Computed values

Pb2Y2O7 (Fd-3m) by r²SCAN -> BTE-calculated LTC along the a axis at room temperature using r2SCAN 4.62 W/(m K), phonon thermal conductivity along b at room temperature from r²SCAN Boltzmann transport calculations 4.62 W/(m K), κ_L along c at room temperature (r2SCAN-BTE) 4.62 W/(m K), phonon MFP at 50% of cumulative κ_L at room temperature from the Boltzmann transport equation with r2SCAN 84.1 nm, average lattice thermal conductivity κ_L at room temperature without isotope scattering (Boltzmann transport equation, r2SCAN) 4.63 W/(m K), four-phonon scattering rate of heat-carrying phonons normalized to their total rate at room temperature (Boltzmann equation, r2SCAN functional) 8.0 %
AgAsO2 (C2) by r²SCAN -> BTE-calculated LTC along the a axis at room temperature using r2SCAN 1.18 W/(m K), phonon thermal conductivity along b at room temperature from r²SCAN Boltzmann transport calculations 1.34 W/(m K), κ_L along c at room temperature (r2SCAN-BTE) 1.35 W/(m K), phonon MFP at 50% of cumulative κ_L at room temperature from the Boltzmann transport equation with r2SCAN 15.2 nm, average lattice thermal conductivity κ_L at room temperature without isotope scattering (Boltzmann transport equation, r2SCAN) 1.29 W/(m K), four-phonon scattering rate of heat-carrying phonons normalized to their total rate at room temperature (Boltzmann equation, r2SCAN functional) 21.1 %
Nb2O4Sr (Pbcm) by r²SCAN -> BTE-calculated LTC along the a axis at room temperature using r2SCAN 28.96 W/(m K), phonon thermal conductivity along b at room temperature from r²SCAN Boltzmann transport calculations 8.79 W/(m K), κ_L along c at room temperature (r2SCAN-BTE) 25.36 W/(m K), phonon MFP at 50% of cumulative κ_L at room temperature from the Boltzmann transport equation with r2SCAN 35.0 nm, average lattice thermal conductivity κ_L at room temperature without isotope scattering (Boltzmann transport equation, r2SCAN) 21.36 W/(m K), four-phonon scattering rate of heat-carrying phonons normalized to their total rate at room temperature (Boltzmann equation, r2SCAN functional) 2.7 %
thallium(I) arsenate (P6_3) by r2SCAN+rVV10 -> BTE-calculated LTC along the a axis at room temperature using r2SCAN 0.61 W/(m K), phonon thermal conductivity along b at room temperature from r²SCAN Boltzmann transport calculations 0.61 W/(m K), κ_L along c at room temperature (r2SCAN-BTE) 1.30 W/(m K), phonon MFP at 50% of cumulative κ_L at room temperature from the Boltzmann transport equation with r2SCAN 16.1 nm, average lattice thermal conductivity κ_L at room temperature without isotope scattering (Boltzmann transport equation, r2SCAN) 0.84 W/(m K), four-phonon scattering rate of heat-carrying phonons normalized to their total rate at room temperature (Boltzmann equation, r2SCAN functional) 18.7 %
M'-type yttrium tantalate by r²SCAN -> BTE-calculated LTC along the a axis at room temperature using r2SCAN 7.14 W/(m K), phonon thermal conductivity along b at room temperature from r²SCAN Boltzmann transport calculations 4.73 W/(m K), κ_L along c at room temperature (r2SCAN-BTE) 7.66 W/(m K), phonon MFP at 50% of cumulative κ_L at room temperature from the Boltzmann transport equation with r2SCAN 22.6 nm, average lattice thermal conductivity κ_L at room temperature without isotope scattering (Boltzmann transport equation, r2SCAN) 6.54 W/(m K), four-phonon scattering rate of heat-carrying phonons normalized to their total rate at room temperature (Boltzmann equation, r2SCAN functional) 4.2 %
CrVO4-type indium(III) phosphate by r²SCAN -> BTE-calculated LTC along the a axis at room temperature using r2SCAN 13.77 W/(m K), phonon thermal conductivity along b at room temperature from r²SCAN Boltzmann transport calculations 7.58 W/(m K), κ_L along c at room temperature (r2SCAN-BTE) 9.44 W/(m K), phonon MFP at 50% of cumulative κ_L at room temperature from the Boltzmann transport equation with r2SCAN 52.3 nm, average lattice thermal conductivity κ_L at room temperature without isotope scattering (Boltzmann transport equation, r2SCAN) 10.27 W/(m K), four-phonon scattering rate of heat-carrying phonons normalized to their total rate at room temperature (Boltzmann equation, r2SCAN functional) 6.2 %
α-boron by r²SCAN -> BTE-calculated LTC along the a axis at room temperature using r2SCAN 89.16 W/(m K), phonon thermal conductivity along b at room temperature from r²SCAN Boltzmann transport calculations 89.16 W/(m K), κ_L along c at room temperature (r2SCAN-BTE) 172.09 W/(m K), phonon MFP at 50% of cumulative κ_L at room temperature from the Boltzmann transport equation with r2SCAN 254.0 nm, average lattice thermal conductivity κ_L at room temperature without isotope scattering (Boltzmann transport equation, r2SCAN) 136.39 W/(m K), four-phonon scattering rate of heat-carrying phonons normalized to their total rate at room temperature (Boltzmann equation, r2SCAN functional) 1.2 %; vs expt.: B (rhombic): thermal conductivity = 27.4 W/(m K) (298 K); B (β, R-3m): thermal conductivity = 0.27 W/(cm K) (single crystal, 290 K, averaged over crystal directions)
LaO6SbTi (P312) by r²SCAN -> BTE-calculated LTC along the a axis at room temperature using r2SCAN 5.30 W/(m K), phonon thermal conductivity along b at room temperature from r²SCAN Boltzmann transport calculations 5.30 W/(m K), κ_L along c at room temperature (r2SCAN-BTE) 4.28 W/(m K), phonon MFP at 50% of cumulative κ_L at room temperature from the Boltzmann transport equation with r2SCAN 15.8 nm, average lattice thermal conductivity κ_L at room temperature without isotope scattering (Boltzmann transport equation, r2SCAN) 4.97 W/(m K), four-phonon scattering rate of heat-carrying phonons normalized to their total rate at room temperature (Boltzmann equation, r2SCAN functional) 4.4 %